Calculated properties

binary-encounter-Bethe (BEB) theory on Hartree-Fock orbitals with an ωB97M-V threshold run on gaseous OsOF4, name: tetrafluorooxoosmium (remark: not checked against measurements; its ionization threshold is unsure; Hartree-Fock's electronic state may differ from DFT's) finished: σ_ion (total, electron impact, 100 eV) = 8.40 Å², σ_ion (total, electron impact, 200 eV) = 7.94 Å², σ_ion (total, electron impact, 500 eV) = 5.36 Å², σ_ion (total, electron impact, 1000 eV) = 3.44 Å²
PBEsol ΔSCF on r²SCAN+rVV10 geometries run on hydroxylated α-Al2O3(0001), with 15.3 bridging OH per nm², Ga atom (bonded to Cl, and to O of the surface) of intact adsorbed GaCl, coverage 0.73 per nm² (remark: not checked against measurements; partly dissociated, with a bond stretched by over 18%) finished: Ga 2p3/2 binding energy shift relative to Ga bonded to Cl in gas-phase GaCl = -3.78 eV
RPBE on rescaled PBEsol geometries run on elemental ruthenium(2-1-10) surface in P63/mmc, unreconstructed, terrace ending in a close pair of planes, vicinal to (10-10), second lowest-energy edge termination in PBEsol, whose least coordinated atom is Ru with 5 neighbours (remark: not checked against measurements) finished: surface energy σ = 3.2 J/m²
ωB97M-V//r²SCAN+rVV10 run on IF5/α-cristobalite SiO2(101), single-silanol density 4.9 nm⁻², coverage 0.61 per nm², intact (remark: the same calculation in r2SCAN+rVV10 missed its lab check) finished: electronic adsorption energy ΔE_ads, exothermic negative = -0.69 eV
r²SCAN+rVV10 run on a shorted capacitor of tetragonal (P4mm) PbTiO3 (001) between Ru-ended RuAl(001) electrodes, 17 cation planes thick, ending in PbO, CsCl-type RuAl strained to fit the film, abrupt single-domain model, planes counted from the interface that the polarization points away from (remark: not checked against measurements; the electrode is strained by up to 8.0%) finished: Bader charge averaged over the cations in cation plane 13 = 1.42 e, Bader charge averaged over the cations in cation plane 14 = 2.28 e, Bader charge averaged over the cations in cation plane 15 = 1.42 e, Bader charge averaged over the cations in cation plane 16 = 2.28 e, Bader charge averaged over the cations in cation plane 17 = 0.98 e
r²SCAN+rVV10//rev-vdW-DF2 run on reaction Cu(dmap)2* → Cu(CH3N(CH3)CH2C(CH3)O)(dmap)* + H* on Al-terminated θ-CuAl2(001) precovered with 1.6 dmap per nm², 1.83 nm² cell, dmap: 1-dimethylamino-2-propoxide (remark: the same calculation in rev-vdW-DF2 missed its lab check on clean surfaces' barriers; the layer rearranges into a higher form than its reference, and a lower one may exist; it binds differently on the clean surface) finished: transition-state energy relative to that on the clean surface, both referenced to the gas phase = 1.28 eV
PBEsol on HSE06 geometries run on amorphous Al2O3 capped with amorphous ZrO2, O vacancy (charge 0; 0.3 Å into the amorphous Al2O3 from the interface; nearest its centre are Al at 1.6 Å, Zr at 1.9 Å and Zr at 2.1 Å) in a stack (remark: atoms' shifts narrowly missed their lab check; one small model of the interface) finished: defect-induced initial-state O 1s binding-energy shift averaged over 2 atoms 2.8 Å from the defect center = 0.09 eV, defect-induced chemical shift of the oxygen 1s binding energy (initial state, one atom, lower-valued of 2 environments at 2.9 Å from the defect centre) = -0.03 eV, defect-induced O 1s BE shift without final-state effects (one atom 2.9 Å from the defect center, higher signed value of the 2 site types there) = 0.13 eV, initial-state O 1s XPS shift produced by the defect at a single atomic site 3.1 Å from its center = -0.02 eV, initial-state O 1s XPS shift produced by the defect at a single atomic site 3.3 Å from its center = -0.05 eV, initial-state Al 2p XPS shift produced by the defect at a single atomic site 3.3 Å from its center = 0.13 eV
r²SCAN run on bcc W(110) roughened by 0.75 monolayer of its own atoms on random lattice sites, mean of 2 samples, 114 Å² surface cell (remark: not checked against measurements) finished: k∥-conserving fraction of electron reflection = 0.36, fraction of electrons reflected into a different band = 0.35
r²SCAN run on polar orthorhombic (Pca21) HfO2 with Nd on 6.25% of the cation sites and compensating vacancies on 1.56% of the O sites, stress-free, one quasi-random Hf30Nd2O63 cell, lowest unconstrained path found for polarization reversal in 32 formula units (remark: not checked against measurements) finished: switching barrier E_b = 52.0 meV per formula unit
PBE0-D3(BJ)//ωB97X-D3(BJ) run on electron-impact fragmentation of MoO2(NH2) gas into the positive ion MoO2⁺ and the negative ion NH2⁻ (remark: not checked against measurements) finished: thermochemical threshold at 0 K = 12.27 eV
ωB97M-V//ωB97X-D3(BJ) run on gas-phase dissociation SbH2(NHMe)⁻ → SbH2 + NHMe⁻ (remark: not checked against measurements; the ion is at best metastable) finished: D(0 K) = 1.54 eV
r²SCAN+rVV10//rev-vdW-DF2 run on adlayer of Cp on Si-terminated tetragonal MoSi2(112), 1.65 nm² cell (remark: not checked against measurements) finished: average formation energy per adsorbate at a coverage of 0.6 nm⁻², relative to gas-phase CH4 and H2 = 5.75 eV, average formation energy per adsorbate at a coverage of 1.2 nm⁻², relative to gas-phase CH4 and H2 = 5.74 eV, average formation energy per adsorbate at a coverage of 1.8 nm⁻², relative to gas-phase CH4 and H2 = 5.87 eV, average formation energy per adsorbate at a coverage of 2.4 nm⁻², relative to gas-phase CH4 and H2 = 5.89 eV, average formation energy per adsorbate at a coverage of 3.0 nm⁻², relative to gas-phase CH4 and H2 = 5.86 eV, average formation energy per adsorbate at a coverage of 3.6 nm⁻², relative to gas-phase CH4 and H2 = 5.91 eV